Calculated properties

According to TASK on r²SCAN+rVV10 geometries, a polar Pca2_1 HfO₂(111) slab between the W faces of two WN(0001) electrodes shorted together (6 cation planes thick, NiAs-type WN strained to fit the film, abrupt single-domain model, polarization counted from cubic fluorite) (remark: the same calculation in r2SCAN+rVV10 missed its lab check; the electrode is strained by up to 5.0%; includes any change in the interface's bonding) has an electron barrier with polarization pointing away from the electrode minus that with it pointing toward the electrode of -0.77 eV. At the RPBE on r²SCAN+rVV10 geometries level, the Ru/o-Hf₀.₅Zr₀.₅O₂/Ru stack in short circuit ((111)-oriented Pca2_1 film, (0001)-oriented metal) (6 cation planes thick, ordered alloy, hcp Ru strained to fit the film, abrupt single-domain model, polarization counted from cubic fluorite, with 1 O removed for each outermost cation at its top interface, at the top electrode) (remark: the same calculation in r2SCAN+rVV10 missed its lab check; includes any change in the interface's bonding) shows an electron barrier with polarization pointing away from the electrode minus that with it pointing toward the electrode of 0.11 eV. At the LDA on r²SCAN+rVV10 geometries level, the Ag(110)/wz-AlN(0001)/Ag(110) heterostructure under short-circuit conditions (8 cation planes thick, fcc Ag strained to fit the film, abrupt single-domain model) (remark: the same calculation in r2SCAN+rVV10 missed its lab check; the electrode is strained by up to 7.0%; an electrode reconstructed; includes any change in the interface's bonding) shows an electron barrier with polarization pointing away from the electrode minus that with it pointing toward the electrode of 1.29 eV. According to TASK on r²SCAN+rVV10 geometries, a capacitor at V = 0 (film: wurtzite AlN (0001), both electrodes: TiN (111) with Ti termination) (6 cation planes thick, rock-salt TiN strained to fit the film, abrupt single-domain model) (remark: the same calculation in r2SCAN+rVV10 missed its lab check; the film is so thin that its interfaces distort its middle; sensitive to spin; includes any change in the interface's bonding) has an electron barrier with polarization pointing away from the electrode minus that with it pointing toward the electrode of -0.45 eV. According to TASK on r²SCAN+rVV10 geometries, a shorted capacitor of tetragonal (P4mm) PbTiO3 (001) between Rh-ended RhAl(001) electrodes (16 cation planes thick, ending in TiO2 below and PbO above, CsCl-type RhAl strained to fit the film, abrupt single-domain model, at the top electrode) (remark: the same calculation in r2SCAN+rVV10 missed its lab check; the electrode is strained by up to 7.8%; carriers spilled into the film in r2SCAN+rVV10, so barriers and fields reflect a pinned band edge, not the interface; includes any change in the interface's bonding) has an electron barrier with polarization pointing away from the electrode minus that with it pointing toward the electrode of 0.17 eV. According to spin-polarized r²SCAN+rVV10 on geometries relaxed without spin, a short-circuited SrRuO₃/PbZr₀.₅Ti₀.₅O₃/SrRuO₃ (001) capacitor with a tetragonal P4mm film and RuO₂-terminated electrodes (17 cation planes thick, ending in PbO, ordered alloy, cubic perovskite SrRuO3 strained to fit the film, abrupt single-domain model) (remark: the same calculation in r2SCAN+rVV10 missed its lab check; sensitive to spin; includes any change in the interface's bonding) has an electron barrier with polarization pointing away from the electrode minus that with it pointing toward the electrode of 1.44 eV. At the r²SCAN+rVV10 level, a shorted MIM structure with cobalt-terminated CoAl(001) plates and a (001)-oriented P4mm PbTiO₃ insulator (17 cation planes thick, ending in TiO2, CsCl-type CoAl strained to fit the film, abrupt single-domain model) (remark: this method missed its lab check; carriers spilled into the film in r2SCAN+rVV10, so barriers and fields reflect a pinned band edge, not the interface; includes any change in the interface's bonding) shows an electron barrier with polarization pointing away from the electrode minus that with it pointing toward the electrode of 1.23 eV, a ferroelectric modulation of the electron barrier height after scaling to a thick film (polarisation away from minus towards the electrode) of 1.56 eV and an effective charge-screening length l_eff of 0.075 Å. At the RPBE on r²SCAN+rVV10 geometries level, a shorted MIM structure with iridium-terminated IrAl(001) plates and a (001)-oriented P4mm PbTiO₃ insulator (17 cation planes thick, ending in PbO, CsCl-type IrAl strained to fit the film, abrupt single-domain model) (remark: the same calculation in r2SCAN+rVV10 missed its lab check; the electrode is strained by up to 8.3%; sensitive to the k-mesh; includes any change in the interface's bonding) shows an electron barrier with polarization pointing away from the electrode minus that with it pointing toward the electrode of 0.03 eV. At the spin-polarized r²SCAN+rVV10 on geometries relaxed without spin level, a wurtzite Al₀.₆₇Sc₀.₃₃N(0001) capacitor with Ti-terminated TiB₂(0001) electrodes under short-circuit boundary conditions (8 cation planes thick, ordered alloy with zigzag chains of the rarer cation, AlB2-type TiB2 strained to fit the film, abrupt single-domain model) (remark: the same calculation in r2SCAN+rVV10 missed its lab check; the electrode is strained by up to 6.8%; sensitive to spin; includes any change in the interface's bonding) shows an electron barrier with polarization pointing away from the electrode minus that with it pointing toward the electrode of -1.09 eV. At the PBEsol on r²SCAN+rVV10 geometries level, a shorted MIM structure with nickel-terminated NiAl(001) plates and a (001)-oriented P4mm BaTiO₃ insulator (17 cation planes thick, ending in BaO, CsCl-type NiAl strained to fit the film, abrupt single-domain model) (remark: the same calculation in r2SCAN+rVV10 missed its lab check; includes any change in the interface's bonding) shows an electron barrier with polarization pointing away from the electrode minus that with it pointing toward the electrode of 0.21 eV. According to r²SCAN+rVV10, the Rh/o-HfO₂/Rh stack in short circuit ((001)-oriented Pca2_1 film, (111)-oriented metal) (8 cation planes thick, fcc Rh strained to fit the film, abrupt single-domain model, polarization counted from cubic fluorite) (remark: this method missed its lab check; the electrode is strained by up to 5.8%; includes any change in the interface's bonding) has an electron barrier with polarization pointing away from the electrode minus that with it pointing toward the electrode of -0.40 eV, a ferroelectric modulation of the electron barrier height after scaling to a thick film (polarisation away from minus towards the electrode) of -0.36 eV and an effective charge-screening length l_eff of -0.029 Å. At the LDA on r²SCAN+rVV10 geometries level, a short-circuited SrRuO₃/PbTiO₃/SrRuO₃ (001) capacitor with a tetragonal P4mm film and RuO₂-terminated electrodes (25 cation planes thick, ending in PbO, cubic perovskite SrRuO3 strained to fit the film, abrupt single-domain model) (remark: the same calculation in r2SCAN+rVV10 missed its lab check; carriers spilled into the film in r2SCAN+rVV10, so barriers and fields reflect a pinned band edge, not the interface; includes any change in the interface's bonding) shows an electron barrier with polarization pointing away from the electrode minus that with it pointing toward the electrode of 1.16 eV. At the PBEsol on r²SCAN+rVV10 geometries level, a wurtzite GaN(0001) capacitor with B-terminated ZrB₂(0001) electrodes under short-circuit boundary conditions (8 cation planes thick, AlB2-type ZrB2 strained to fit the film, abrupt single-domain model) (remark: the same calculation in r2SCAN+rVV10 missed its lab check; sensitive to the k-mesh; a band edge is near the Fermi level in r2SCAN+rVV10, so carriers may spill into the film; includes any change in the interface's bonding) shows an electron barrier with polarization pointing away from the electrode minus that with it pointing toward the electrode of -1.23 eV. At the r²SCAN+rVV10 level, an MFM capacitor at 0 V (ferroelectric: tetragonal P4mm BaTiO₃ (001), both electrodes: Pd (001)) (17 cation planes thick, ending in BaO, fcc Pd strained to fit the film, abrupt single-domain model) (remark: this method missed its lab check; includes any change in the interface's bonding) shows an electron barrier with polarization pointing away from the electrode minus that with it pointing toward the electrode of 0.30 eV, a ferroelectric modulation of the electron barrier height after scaling to a thick film (polarisation away from minus towards the electrode) of 0.33 eV and an effective charge-screening length l_eff of 0.043 Å. At the RPBE on r²SCAN+rVV10 geometries level, a short-circuited SrMoO₃/BaTiO₃/SrMoO₃ (001) capacitor with a tetragonal P4mm film and SrO-terminated electrodes (17 cation planes thick, ending in TiO2, cubic perovskite SrMoO3 strained to fit the film, abrupt single-domain model) (remark: the same calculation in r2SCAN+rVV10 missed its lab check; carriers spilled into the film in r2SCAN+rVV10, so barriers and fields reflect a pinned band edge, not the interface; includes any change in the interface's bonding) shows an electron barrier with polarization pointing away from the electrode minus that with it pointing toward the electrode of 0.44 eV. At the PBEsol on r²SCAN+rVV10 geometries level, the Mo/o-Hf₀.₅Zr₀.₅O₂/Mo stack in short circuit ((001)-oriented Pca2_1 film, (110)-oriented metal) (8 cation planes thick, ordered alloy, bcc Mo strained to fit the film, abrupt single-domain model, polarization counted from cubic fluorite, with Ta in place of all the outermost cations and 1/2 O added for each outermost cation at its top interface, at the top electrode) (remark: the same calculation in r2SCAN+rVV10 missed its lab check; includes any change in the interface's bonding) shows an electron barrier with polarization pointing away from the electrode minus that with it pointing toward the electrode of 0.71 eV. According to r²SCAN+rVV10, a wurtzite AlN(0001) slab between two NiAl(110) contacts held at equal potential (8 cation planes thick, CsCl-type NiAl strained to fit the film, abrupt single-domain model) (remark: this method missed its lab check; the electrode is strained by up to 6.0%; includes any change in the interface's bonding) has an electron barrier with polarization pointing away from the electrode minus that with it pointing toward the electrode of -0.48 eV, a ferroelectric modulation of the electron barrier height after scaling to a thick film (polarisation away from minus towards the electrode) of -0.47 eV and an effective charge-screening length l_eff of -0.015 Å. At the r²SCAN+rVV10 level, a shorted capacitor of tetragonal (P4mm) KNbO3 (001) between Au(001) electrodes (17 cation planes thick, ending in KO, fcc Au strained to fit the film, abrupt single-domain model) (remark: this method missed its lab check; a band edge is near the Fermi level in r2SCAN+rVV10, so carriers may spill into the film; includes any change in the interface's bonding) shows an electron barrier with polarization pointing away from the electrode minus that with it pointing toward the electrode of 0.42 eV, a ferroelectric modulation of the electron barrier height after scaling to a thick film (polarisation away from minus towards the electrode) of 0.51 eV and an effective charge-screening length l_eff of 0.060 Å. At the PBEsol on r²SCAN+rVV10 geometries level, an MFM capacitor at 0 V (ferroelectric: tetragonal P4mm KNbO₃ (001), both electrodes: Al (001)) (16 cation planes thick, ending in NbO2 below and KO above, fcc Al strained to fit the film, abrupt single-domain model, at the bottom electrode) (remark: the same calculation in r2SCAN+rVV10 missed its lab check; an electrode reconstructed; sensitive to the k-mesh; carriers spilled into the film in r2SCAN+rVV10, so barriers and fields reflect a pinned band edge, not the interface; includes any change in the interface's bonding) shows an electron barrier with polarization pointing away from the electrode minus that with it pointing toward the electrode of 0.00 eV. According to TASK on r²SCAN+rVV10 geometries, an MFM capacitor at 0 V (ferroelectric: tetragonal P4mm BaTiO₃ (001), both electrodes: Rh (001)) (17 cation planes thick, ending in TiO2, fcc Rh strained to fit the film, abrupt single-domain model) (remark: the same calculation in r2SCAN+rVV10 missed its lab check; carriers spilled into the film in r2SCAN+rVV10, so barriers and fields reflect a pinned band edge, not the interface; includes any change in the interface's bonding) has an electron barrier with polarization pointing away from the electrode minus that with it pointing toward the electrode of 0.78 eV. According to PBEsol on r²SCAN+rVV10 geometries, a shorted capacitor of tetragonal (P4mm) PbTiO3 (001) between Pt(001) electrodes (17 cation planes thick, ending in TiO2, fcc Pt strained to fit the film, abrupt single-domain model, with Hf in place of all the outermost cations at its top interface, at the top electrode) (remark: the same calculation in r2SCAN+rVV10 missed its lab check; a band edge may be pinned at the Fermi level; includes any change in the interface's bonding) has an electron barrier with polarization pointing away from the electrode minus that with it pointing toward the electrode of -1.01 eV. At the RPBE on r²SCAN+rVV10 geometries level, a wurtzite GaN(0001) slab between two CoAl(110) contacts held at equal potential (8 cation planes thick, CsCl-type CoAl strained to fit the film, abrupt single-domain model) (remark: the same calculation in r2SCAN+rVV10 missed its lab check; sensitive to spin; includes any change in the interface's bonding) shows an electron barrier with polarization pointing away from the electrode minus that with it pointing toward the electrode of -0.78 eV. At the r²SCAN+rVV10 level, a capacitor at V = 0 (film: wurtzite Al₀.₆₇Sc₀.₃₃N (0001), both electrodes: HfN (111) with N termination) (8 cation planes thick, ordered alloy with zigzag chains of the rarer cation, rock-salt HfN strained to fit the film, abrupt single-domain model) (remark: this method missed its lab check; an electrode reconstructed; includes any change in the interface's bonding) shows an electron barrier with polarization pointing away from the electrode minus that with it pointing toward the electrode of 0.83 eV, a ferroelectric modulation of the electron barrier height after scaling to a thick film (polarisation away from minus towards the electrode) of 0.89 eV and an effective charge-screening length l_eff of 0.037 Å. According to RPBE on r²SCAN+rVV10 geometries, the Pt(111)/wz-Al₀.₆₇Sc₀.₃₃N(0001)/Pt(111) heterostructure under short-circuit conditions (8 cation planes thick, ordered alloy with zigzag chains of the rarer cation, fcc Pt strained to fit the film, abrupt single-domain model, with 1/3 H added for each outermost cation at its top interface, at the bottom electrode) (remark: the same calculation in r2SCAN+rVV10 missed its lab check; includes any change in the interface's bonding) has an electron barrier with polarization pointing away from the electrode minus that with it pointing toward the electrode of -0.28 eV.